We ran DFT-PBEsol on Fe2Co (space group P-3m1) (-2.4% biaxial strain in the (0001) plane) and found that its strain normal to the (0001) plane is 1.684 %. When rhombohedral intermetallic Ti₄IrNi₃ (space group R3̄m) ((0001) biaxial strain, ε = +1.6%) is calculated with DFT-r2SCAN, the strain normal to the (0001) plane is -1.755 %. When hexagonal CaCdPH (space group P6₃mc) ((0001) biaxial strain, ε = +1%) is calculated with DFT-HSE06, the strain normal to the (0001) plane is -0.841 %. We ran HSE06+D3 on hexagonal mercury phosphide (HgP₂) (space group P6₃/mmc) ((0001) biaxial strain, ε = +2%) and found that its strain normal to the (0001) plane is -0.485 %. When Pb4SrTe5 (space group R-3m) (-0.8% biaxial strain in the (0001) plane) is calculated with DFT-r2SCAN, the strain normal to the (0001) plane is 0.809 %. When trigonal sodium lithium scandium sulfide (NaLiSc₂S₄) (space group P3m1) ((0001) biaxial strain, ε = -3%) is calculated with DFT-HSE06, the strain normal to the (0001) plane is 1.394 %. We ran DFT-r2SCAN on rhombohedral rhenium boride (ReB₃) (space group R3̄m) ((0001) biaxial strain, ε = -3%) and found that its strain normal to the (0001) plane is 2.451 %. When trigonal intermetallic CaYZn₂Ga₂ (space group P3̄m1) ((0001) biaxial strain, ε = -1%) is calculated with DFT-r2SCAN, the strain normal to the (0001) plane is 0.823 %.